underdense amorphous InGaZnO$_{4}$ of density 4.75 g/cm³, In atom (neighbours O at 2.06, 2.07, 2.08 and 2.10 Å; nearest metal Zn at 3.01 Å; 3.78 Å from the defect) at an O vacancy holding one H (charge 0; as H on metal; the missing O was bonded to 1 Ga and 3 Zn; nearest metals Ga at 1.6 Å, Zn at 1.8 Å, Zn at 2.2 Å, Zn at 3.7 Å and Zn at 3.8 Å) by HSE06 on r²SCAN geometries (remark: not checked against measurements; a learned potential made the glass; this method's Ga and In couplings were 30 to 70% too small in two measured radicals; the isotropic part lacks core polarization; this form is never the stable one in HSE06) => isotropic ¹¹⁵In HFCC 151 MHz, principal ¹¹⁵In hyperfine coupling constant of least magnitude 147 MHz, principal ¹¹⁵In hyperfine coupling constant of intermediate magnitude 148 MHz, ¹¹⁵In hyperfine interaction along the principal axis of strongest coupling 159 MHz